First-principles data

Formula; Theory; Result
Se_Si at the a-Ti0.50(Si,Ge)0.50/Si0.5Ge0.5 contact (sample 13, plane 4, site 2, neighbours: 2 Ge, 2 Si); PET-MAD (a learned potential, unrelaxed); segregation energy from the bulk -0.633 eV
sample 16 of the Si/amorphous Ti0.50Si0.50 junction with Si replaced by In at site 1 of the film (neighbour shell of 4 Ti and 2 Si); r2SCAN (VASP, relaxed, spin orbit: False); "segregation energy from the bulk -1.70 eV; shift of the electron barrier 0.0577 eV; volume added by the dopant 3.80 Å³"
substitutional Sb on Si site 11 (6 Ti, 1 Ge and 2 Si neighbors) in the amorphous Ti0.50(Si,Ge)0.50 contact layer on Si0.5Ge0.5 (sample 4); PET-MAD (a learned potential, unrelaxed); segregation energy from the bulk 0.873 eV
S for Si in plane 1 (site 1, with 3 Ti, 2 Ge and 1 Si as neighbours) at a contact of amorphous Ti0.50(Si,Ge)0.50 on Si0.5Ge0.5, sample 6; r2SCAN (VASP, relaxed); "segregation energy from the bulk -3.14 eV; shift of the electron barrier -0.142 eV; volume added by the dopant -17.0 Å³"
a-Ti0.50Si0.50/Si (contact sample 10, dopant: Ga_Si, plane 2, site 1, NN: 4 Si); r2SCAN (VASP, relaxed); "segregation energy from the bulk -0.581 eV; shift of the electron barrier 0.322 eV; volume added by the dopant 1.15 Å³"
B for Si in plane 3 (site 1, with 4 Si as neighbours) at a contact of amorphous Ti0.50Si0.50 on Si, sample 10; HSE06 + SOC; "segregation energy from the bulk -0.856 eV; shift of the electron barrier 0.679 eV"
a-Co0.50Si0.50/Si (contact sample 3, dopant: B_Si, plane 3, site 1, NN: 4 Si); PET-MAD (a learned potential, unrelaxed); segregation energy from the bulk 0.0247 eV
a-Pt0.50Si0.50/Si (contact sample 1, dopant: In_Si, plane 4, site 1, NN: 4 Si); r2SCAN (VASP, relaxed, k points: 6, spin orbit: False); "segregation energy from the bulk -0.289 eV; shift of the electron barrier -0.151 eV; volume added by the dopant 10.6 Å³"